crystal	space group	system	functional	result
tetragonal CsInTe2	I-4m2, tetragonal	carriers: both	HSE06	m_e* (HSE06, lightest direction) 0.18 m_0; m_e* (HSE06, heaviest direction) 0.19 m_0; assured HSE06 electron DOS effective mass 0.18 m_0; HSE06 Fermi surface complexity factor for electrons 0.9; assured electron complexity factor (HSE06) 0.9; smallest HSE06 direct gap between the first and second conduction bands near the band edge 1.35 eV
hexagonal CsAgTe	P63/mmc, hexagonal	carriers: both	HSE06	m_e* (HSE06, lightest direction) 0.11 m_0; m_e* (HSE06, heaviest direction) 0.39 m_0; m*_DOS,e (HSE06) 0.16 m_0; assured HSE06 electron DOS effective mass 0.16 m_0; HSE06 Fermi surface complexity factor for electrons 1.2; assured electron complexity factor (HSE06) 1.2
orthorhombic AgPbF3	Pnma, orthorhombic	carriers: both	HSE06	m_e* (HSE06, lightest direction) 0.61 m_0; m_e* (HSE06, heaviest direction) 0.87 m_0; m*_DOS,e (HSE06) 0.71 m_0; assured HSE06 electron DOS effective mass 0.71 m_0; HSE06 Fermi surface complexity factor for electrons 1; assured electron complexity factor (HSE06) 1
monoclinic Ca9Zr5Sn4N18	C2/m, monoclinic	carriers: electrons	HSE06	m_e* (HSE06, lightest direction) 0.30 m_0; m_e* (HSE06, heaviest direction) 0.55 m_0; assured HSE06 electron DOS effective mass 0.89 m_0; HSE06 Fermi surface complexity factor for electrons 4.1; assured electron complexity factor (HSE06) 2.7; smallest HSE06 direct gap between the first and second conduction bands near the band edge 0.04 eV
monoclinic Na2CdSiO4	Pc, monoclinic	carriers: electrons	HSE06	m_e* (HSE06, lightest direction) 0.44 m_0; m_e* (HSE06, heaviest direction) 0.47 m_0; m*_DOS,e (HSE06) 0.45 m_0; assured HSE06 electron DOS effective mass 0.45 m_0; HSE06 Fermi surface complexity factor for electrons 1; assured electron complexity factor (HSE06) 1
rhombohedral Tl8CaO5	R-3m, rhombohedral	carriers: both	HSE06	m_e* (HSE06, lightest direction) 0.38 m_0; m*_DOS,e (HSE06) 1.49 m_0; assured HSE06 electron DOS effective mass 1.49 m_0; HSE06 Fermi surface complexity factor for electrons 4.3; assured electron complexity factor (HSE06) 4.3; smallest HSE06 direct gap between the first and second conduction bands near the band edge 0.15 eV
Cs2Cd3Te4	Ibam	carriers: both	HSE06	m_e* (HSE06, lightest direction) 0.18 m_0; m_e* (HSE06, heaviest direction) 0.22 m_0; m*_DOS,e (HSE06) 0.20 m_0; assured HSE06 electron DOS effective mass 0.20 m_0; HSE06 Fermi surface complexity factor for electrons 0.9; assured electron complexity factor (HSE06) 0.9
InAsSe3	Pnma	carriers: electrons	HSE06	m_e* (HSE06, lightest direction) 0.16 m_0; m_e* (HSE06, heaviest direction) 0.75 m_0; assured HSE06 electron DOS effective mass 0.57 m_0; HSE06 Fermi surface complexity factor for electrons 2.5; assured electron complexity factor (HSE06) 2.5; smallest HSE06 direct gap between the first and second conduction bands near the band edge 0.00 eV
monoclinic HfZrSe2S4	Pm, monoclinic	carriers: electrons	HSE06	m_e* (HSE06, lightest direction) 0.32 m_0; m_e* (HSE06, heaviest direction) 16.34 m_0; assured HSE06 electron DOS effective mass 1.48 m_0; HSE06 Fermi surface complexity factor for electrons 3.2; assured electron complexity factor (HSE06) 3.2; smallest HSE06 direct gap between the first and second conduction bands near the band edge 0.02 eV
LiGaGeO4	R3	carriers: electrons	HSE06	m_e* (HSE06, lightest direction) 0.42 m_0; m_e* (HSE06, heaviest direction) 0.44 m_0; m*_DOS,e (HSE06) 0.43 m_0; assured HSE06 electron DOS effective mass 0.43 m_0; HSE06 Fermi surface complexity factor for electrons 1; assured electron complexity factor (HSE06) 1
PbSn3O8	P2	carriers: both	HSE06	m_e* (HSE06, lightest direction) 0.19 m_0; m_e* (HSE06, heaviest direction) 0.21 m_0; assured HSE06 electron DOS effective mass 0.20 m_0; HSE06 Fermi surface complexity factor for electrons 1; assured electron complexity factor (HSE06) 1; HSE06 minimum same-k energy spacing from the lowest conduction band to the next near the conduction band minimum (up to 5 eV) 4.38 eV
orthorhombic SiC (carborundum)	Pbca, orthorhombic	carriers: both	HSE06	m_e* (HSE06, lightest direction) 0.34 m_0; m_e* (HSE06, heaviest direction) 0.63 m_0; assured HSE06 electron DOS effective mass 0.67 m_0; HSE06 Fermi surface complexity factor for electrons 2.1; assured electron complexity factor (HSE06) 2.1; smallest HSE06 direct gap between the first and second conduction bands near the band edge 0.16 eV